First-principles data

[rev-vdW-DF2//r2SCAN+rVV10] (0001) face of beta-Si3N4 carrying 6.0 NH2 and 6.0 NH groups per square nanometer, etch step (*N)2(*NH)SiCl + HF(g) → (*N)2(*NH)SiF + HCl(g) (HF replacing Cl), 1.50 nm² cell (remark: not checked against measurements): adsorption energy before reaction (negative if bound) = -0.77 eV
[r2SCAN on r2SCAN+rVV10 geometries] hydroxyl-terminated bixbyite In2O3(111) with 3.4 bridging OH groups per square nanometer, surface In atom (bonded to 5 O; 1.5 Å below the adsorbate-free surface's top heavy atom) beside the adsorbed product of the step O-H* + Si2Cl6 → O-Si(SiCl3)Cl2* + HCl (SiCl3 = trichlorosilyl), coverage 0.56 per nm² (remark: the product may have lower forms): Bader charge of In (ground state) = 1.88 e, Bader charge of In (with the core hole, counting its charge) = 2.29 e
[r2SCAN on HSE06 geometries] w-AlN, germanium-lithium pair (GeAl–LiAl), charge +1, spin 1, about C1 symmetry, nucleus: N with 3 Al at 1.89 to 1.92 Å and 1 Li at 2.17 Å, with the most spin (remark: the ground state is unsure): quadrupole coupling eQVzz/h of ¹⁴N = 5.36 MHz, net spin on the atom (in its Voronoi cell) = 0.717 electrons
[optB88-vdW//rev-vdW-DF2] step CH3OH* → CH3O* + H* on DMPD-precovered Ru(0001) (1.3 DMPD/nm²), 1.59 nm² cell, dmpd: 2,4-dimethylpentadienyl (remark: the same calculation in rev-vdW-DF2 missed its lab check on clean surfaces' barriers; any barrier to entering the layer is left out): energy of the transition state relative to the gas-phase reactant = -0.15 eV